Simulation summary

The reaction Ga* + NH3(g) → Ga(NH3)* at the added Ga atom (originally bonded to 6 F) on GaF3(01-12) with one added GaF3 unit (lateral cell area of 2.01 nm²) was studied in r2SCAN+rVV10 (remark: not checked against measurements), where its ligand-uptake reaction energy equals -1.79 eV.
Within ωB97M-V//r2SCAN+rVV10, the reaction Hf* + PEt3(g) → Hf(PEt3)* at a top Hf atom (originally bonded to 6 F; already out on the surface, 6.3 Å from its lattice site) on fluorinated (-111)-oriented slab of monoclinic HfO2 with 18.3 × 10¹⁴ fluorine atoms per cm² (1.31 nm² supercell with the surface rebuilt) (remark: not checked against measurements; the surface has many rebuilt forms, and lower ones may exist; the surface is metastable, as it has a lower form) is found to have a ligand-uptake reaction energy of -2.09 eV.
Within HSE06-D3(BJ)//r2SCAN+rVV10, the reaction Hf(NMe2)2* + F* + HNMe2(g) → Hf(NMe2)3* + HF(g) at a top Hf atom (originally bonded to 6 F) on amorphous HfOF2 (1.39 nm² cell) (remark: not checked against measurements; one site of one small amorphous model) is found to have a ligand-uptake reaction energy of 1.11 eV.
Within ωB97M-V//r2SCAN+rVV10, the reaction Ba(CH3)* + F* + Al(CH3)3(g) → Ba(CH3)2* + AlF(CH3)2(g) at a top Ba atom (originally bonded to 7 F) on BaF2(111) (lateral cell area of 1.48 nm²) (remark: not checked against measurements) is found to have a ligand-uptake reaction energy of 0.99 eV.